Crystal; Functional; Result
P63/m Nb3Se4(11-20) on C2/m ZnV2O6(10-1); r2SCAN+rVV10; "shortest film–substrate distance 2.02 Å; interface dipole barrier -0.84 eV"
C2/m Nb6C5(11-1) on Fm-3m HfO2(111); r2SCAN+rVV10; "shortest film–substrate distance 2.09 Å; interface dipole barrier -0.23 eV"
Fm-3m ZrN(100) on R-3m NaLuS2(0001); r2SCAN+rVV10; "shortest film–substrate distance 2.30 Å; interface dipole barrier 1.46 eV"
CrB-type TaB(010)/monoclinic As2Te3(100); r2SCAN+rVV10; "shortest film–substrate distance 2.31 Å; interface dipole barrier 0.07 eV"
monoclinic Pd5B2(100)/rhombohedral KErS2(10-14); r2SCAN+rVV10; "shortest film–substrate distance 2.42 Å; interface dipole barrier 1.18 eV"
delafossite PtCoO2(0001)/rock-salt CdO(100); r2SCAN+rVV10; "shortest film–substrate distance 2.13 Å; interface dipole barrier 1.78 eV"
cubic HfN(100)/tetragonal Zn3P2(001); r2SCAN+rVV10; "shortest film–substrate distance 2.26 Å; interface dipole barrier -0.88 eV"
orthorhombic ScGe(010)/cubic AlAs(110); r2SCAN+rVV10; "shortest film–substrate distance 2.66 Å; interface dipole barrier -1.85 eV"
β-W(110)/olivine-type Ca2GeO4(100); r2SCAN+rVV10; "shortest film–substrate distance 1.87 Å; interface dipole barrier 3.00 eV"
cubic Ir(111)/tetragonal ZrO2(101); r2SCAN+rVV10; "shortest film–substrate distance 2.07 Å; interface dipole barrier 0.56 eV"
monoclinic Pt6Si5(001)/monoclinic HfS3(001); r2SCAN+rVV10; "shortest film–substrate distance 2.33 Å; interface dipole barrier 0.43 eV"
cubic Nb3Sn(110)/β-TeO3(01-12); r2SCAN+rVV10; "shortest film–substrate distance 2.00 Å; interface dipole barrier -3.15 eV"
monoclinic CuAl(11-2)/tetragonal CuInS2(101); r2SCAN+rVV10; "shortest film–substrate distance 2.25 Å; interface dipole barrier -0.50 eV"
orthorhombic Cu3Sn(001)/monoclinic Al2O3(100); r2SCAN+rVV10; "shortest film–substrate distance 2.76 Å; interface dipole barrier 0.49 eV"
P63/mmc TaS2(0001) on P4/ncc Sr3SiO5(101); r2SCAN+rVV10; "shortest film–substrate distance 1.57 Å; interface dipole barrier 1.97 eV"
Pnma Ni3B(001) on C2/m HgCdO2(100); r2SCAN+rVV10; "shortest film–substrate distance 1.30 Å; interface dipole barrier 0.10 eV"
C49 ZrSi2(010)/InSe(0001) [P6_3/mmc]; r2SCAN+rVV10; "shortest film–substrate distance 2.71 Å; interface dipole barrier -0.24 eV"
hexagonal WC(10-10)/monoclinic Y2SiO5(10-1); r2SCAN+rVV10; "shortest film–substrate distance 1.48 Å; interface dipole barrier 1.54 eV"
cubic ScPd3(110)/tetragonal InGaP2(100) [zincblende (110)]; r2SCAN+rVV10; "shortest film–substrate distance 2.39 Å; interface dipole barrier -0.43 eV"
P-421c Pd4S(001) on Fddd RuAl2(101); r2SCAN+rVV10; "shortest film–substrate distance 2.45 Å; interface dipole barrier -0.01 eV"
cubic TiW(100) [bcc (100)]/orthorhombic Sr3GeO(010); r2SCAN+rVV10; shortest film–substrate distance 1.84 Å
P4/mmm BaNb4O6(001) on Fm-3m LiF(100); r2SCAN+rVV10; "shortest film–substrate distance 2.49 Å; interface dipole barrier 0.62 eV"
WC-type ZrTe(10-10)/orthorhombic Sr2Ta2O7(010); r2SCAN+rVV10; "shortest film–substrate distance 3.43 Å; interface dipole barrier 0.05 eV"
tetragonal Zr5Te4(100)/tetragonal Ga2AsP(100) [zincblende (110)]; r2SCAN+rVV10; "shortest film–substrate distance 2.68 Å; interface dipole barrier -0.64 eV"